DFT (r2SCAN) run on asymmetric 52.2° grain boundary (3 -4 0)/(2 -11 10) (Σ75) in fcc Ag (remark: a lower structure may exist; may depend on the cell's size) finished: area-normalised excess volume = 0.32 angstrom, d_min(Ag-Ag) = 2.66 angstrom
DFT (r2SCAN) run on asymmetric 27.8° grain boundary (2 -8 7)/(-10 4 1) (Σ13) in CsCl-type RuAl (remark: a lower structure may exist) finished: area-normalised excess volume = 0.34 angstrom, d_min(Al-Al) = 2.47 angstrom, minimum Al–Ru separation = 2.37 angstrom, d_min(Ru-Ru) = 2.49 angstrom
DFT (r2SCAN) run on Pt-rich antiphase boundary on (1 1 1) with displacement vector 1/2[1 0 0] in fluorite PtAl2 finished: excess volume per area (against the perfect crystal with as many atoms) = -0.40 Å, d_min(Al-Al) = 2.89 angstrom, minimum Al–Pt separation = 2.51 angstrom, d_min(Pt-Pt) = 2.99 angstrom
DFT (r2SCAN) run on CsCl-type ScAl 1/2[1 -1 1](3 1 0) antiphase boundary (remark: without spin, though a magnetic state lies lower) finished: area-normalised excess volume = 0.34 angstrom, d_min(Al-Al) = 2.75 angstrom, minimum Al–Sc separation = 2.86 angstrom, d_min(Sc-Sc) = 3.16 angstrom
DFT (r2SCAN) run on asymmetric 51.7° grain boundary (6 -8 5)/(2 0 -1) (Σ25) in bcc Mo finished: area-normalised excess volume = 0.22 angstrom, d_min(Mo-Mo) = 2.49 angstrom
DFT (r2SCAN) run on asymmetric 35.4° grain boundary (1 -4 1)/(-11 -4 5) (Σ27) in L12 Al3Sc finished: area-normalised excess volume = 0.44 angstrom, d_min(Al-Al) = 2.54 angstrom, minimum Al–Sc separation = 2.73 angstrom, d_min(Sc-Sc) = 3.22 angstrom
DFT (r2SCAN) run on Si-rich antiphase boundary on (0 0 1) with displacement vector 1/3[0 0 -1] in C11b MoSi2 finished: excess volume per area (against the perfect crystal with as many atoms) = -0.05 Å, d_min(Si-Si) = 2.54 angstrom, minimum Si–Mo separation = 2.57 angstrom, d_min(Mo-Mo) = 3.20 angstrom
DFT (r2SCAN) run on asymmetric 61.9° grain boundary (1 -5 5)/(-7 -1 1) (Σ17) in fcc Ir finished: area-normalised excess volume = 0.22 angstrom, d_min(Ir-Ir) = 2.56 angstrom
DFT (r2SCAN) run on asymmetric 52.2° grain boundary (3 -4 0)/(2 -11 10) (Σ75) in CsCl-type OsAl finished: area-normalised excess volume = 0.38 angstrom, d_min(Al-Al) = 2.48 angstrom, minimum Al–Os separation = 2.41 angstrom, d_min(Os-Os) = 2.41 angstrom
DFT (r2SCAN) run on asymmetric 33.6° grain boundary (-2 -13 5)/(-3 -3 2) (Σ33) in bcc Nb finished: area-normalised excess volume = 0.12 angstrom, d_min(Nb-Nb) = 2.52 angstrom
DFT (r2SCAN) run on asymmetric 46.4° grain boundary (12 -11 5)/(16 -3 -5) (Σ29) in fcc Al (remark: a lower structure may exist) finished: area-normalised excess volume = 0.41 angstrom, d_min(Al-Al) = 2.61 angstrom
DFT (r2SCAN) run on the asymmetric 90° grain boundary (-7 -4 5)/(1 -2 1) in θ-CuAl2 finished: area-normalised excess volume = 0.05 angstrom, d_min(Al-Al) = 2.57 angstrom, minimum Al–Cu separation = 2.33 angstrom, d_min(Cu-Cu) = 2.36 angstrom
DFT (r2SCAN) run on the asymmetric 33.6° grain boundary (-2 -13 5)/(-3 -3 2) (Σ33) in bcc Ta (remark: a lower structure may exist) finished: area-normalised excess volume = 0.27 angstrom, d_min(Ta-Ta) = 2.66 angstrom
DFT (r2SCAN) run on asymmetric 21.8° grain boundary (1 -5 3)/(1 -17 5) (Σ21) in CsCl-type NiAl (remark: may depend on the cell's size) finished: area-normalised excess volume = 0.28 angstrom, d_min(Al-Al) = 2.50 angstrom, minimum Al–Ni separation = 2.29 angstrom, d_min(Ni-Ni) = 2.35 angstrom
DFT (r2SCAN) run on Li-rich antiphase boundary on (1 0 1) with displacement vector 1/2[1 -1 0] in L12 Al3Li finished: excess volume per area (against the perfect crystal with as many atoms) = 0.00 Å, d_min(Li-Li) = 2.84 angstrom, minimum Li–Al separation = 2.78 angstrom, d_min(Al-Al) = 2.80 angstrom
DFT (r2SCAN) run on the asymmetric 91° grain boundary (9 -1 2)/(0 1 -5) in C11b WSi2 (remark: a lower structure may exist) finished: area-normalised excess volume = 0.39 angstrom, d_min(Si-Si) = 2.34 angstrom, minimum Si–W separation = 2.43 angstrom, d_min(W-W) = 2.68 angstrom
DFT (r2SCAN) run on the asymmetric 46.8° grain boundary (1 -12 8)/(14 -3 2) (Σ19) in fcc Rh finished: area-normalised excess volume = 0.25 angstrom, d_min(Rh-Rh) = 2.46 angstrom
DFT (r2SCAN) run on asymmetric 27.8° grain boundary (2 -8 7)/(-10 4 1) (Σ13) in CsCl-type IrAl finished: area-normalised excess volume = 0.54 angstrom, d_min(Al-Al) = 2.58 angstrom, minimum Al–Ir separation = 2.39 angstrom, d_min(Ir-Ir) = 2.53 angstrom
DFT (r2SCAN) run on RhSi grain boundary (MnP structure type, asymmetric, 61°, planes (-7 -1 2)/(-5 3 2)) (remark: a lower structure may exist) finished: area-normalised excess volume = 0.18 angstrom, d_min(Si-Si) = 2.49 angstrom, minimum Si–Rh separation = 2.29 angstrom, d_min(Rh-Rh) = 2.72 angstrom
DFT (r2SCAN) run on asymmetric 48.9° grain boundary (1 -4 0)/(-10 -2 7) (Σ51) in L12 Al3Lu finished: area-normalised excess volume = 0.48 angstrom, d_min(Al-Al) = 2.54 angstrom, minimum Al–Lu separation = 2.78 angstrom, d_min(Lu-Lu) = 3.26 angstrom
DFT (r2SCAN) run on asymmetric 61.9° grain boundary (1 -5 5)/(-7 -1 1) (Σ17) in fluorite NiSi2 finished: area-normalised excess volume = 0.20 angstrom, d_min(Si-Si) = 2.37 angstrom, minimum Si–Ni separation = 2.26 angstrom, d_min(Ni-Ni) = 2.55 angstrom
DFT (r2SCAN) run on the asymmetric 43.2° grain boundary (5 -8 4)/(-10 -2 1) (Σ35) in fcc Cu finished: area-normalised excess volume = 0.31 angstrom, d_min(Cu-Cu) = 2.28 angstrom
DFT (r2SCAN) run on asymmetric 81° grain boundary (5 -2 2)/(-9 5 -6) in L10 TiAl (remark: without spin, though a magnetic state lies lower) finished: area-normalised excess volume = 0.25 angstrom, d_min(Al-Al) = 2.51 angstrom, minimum Al–Ti separation = 2.52 angstrom, d_min(Ti-Ti) = 2.49 angstrom
DFT (r2SCAN) run on asymmetric 73° grain boundary (1 0 -1)/(2 -1 -9) in D023 Al3Zr finished: area-normalised excess volume = 0.30 angstrom, d_min(Al-Al) = 2.53 angstrom, minimum Al–Zr separation = 2.69 angstrom, d_min(Zr-Zr) = 3.28 angstrom